- a-In-Zn-O (cation ratio In:Zn = 1:3), O atom (bonded to 3 In; to 3 In and 1 Zn without the defect; 3.10 Å from the defect) at interstitial H (charge +1; as a hydroxyl; nearest metals Zn at 2.3 Å, In at 2.5 Å, In at 2.5 Å, In at 2.7 Å and In at 2.8 Å): r²SCAN (remark: such values missed their lab check; a learned potential made the glass) quadrupole coupling C_Q of ¹⁷O 4.89 MHz, field-gradient asymmetry η 0.78